r2SCAN+rVV10 run on Hf1 S6 Ta1 Zr1, nanosheet finished: N(E) within ~0.2 eV of E_F = 0.333 states/eV per atom
PET-MAD-S 1.6 (machine-learned potential) run on F5 Sc1 Sn1 [Immm] finished: formation enthalpy = -3.4 eV atom⁻¹
DFT (r2SCAN) run on Pt2 S8 Sn1 Ti1 [C2/m], +1.6% [001] uniaxial strain (remark: doubtful) finished: hole effective mass (harmonic mean over directions) = 0.906 m0
PBEsol+SOC run on Fe2 Mg1 O9 Sr3 [P-3m1] finished: magnetic moment = 0.0 μB/atom
SevenNet-0 (machine-learned potential) run on Al1 B2 O6 Y1 [R-3] finished: formation enthalpy = -3.0 eV atom⁻¹
DSH run on columbite-type SnO2, -4.5% biaxial strain parallel to (100) finished: threshold energy for strong absorption (10 per micrometer) = 5.905 eV, reflectance at 589 nm = 9.037 %, n(589 nm) = 1.860, imaginary part of the refractive index at 589 nm = 0.000, n(193 nm) = 2.123, imaginary part of the refractive index at 193 nm = 0.229 [measured: unstrained SnO2 (P42/mnm): refractive index 2 (at 589 nm)]
DFT (PBEsol) run on Hg1 O8 Si1 Zn5 [Immm] finished: formation enthalpy = -1.5 eV atom⁻¹
SevenNet-0 (machine-learned potential) run on Au1 Cs2 P1 [Cmcm] (remark: doubtful: it relaxed to a cell whose proportions differ from the given one's by over 8%; without LO-TO splitting) finished: highest-frequency Γ mode without LO–TO splitting = 307 1/cm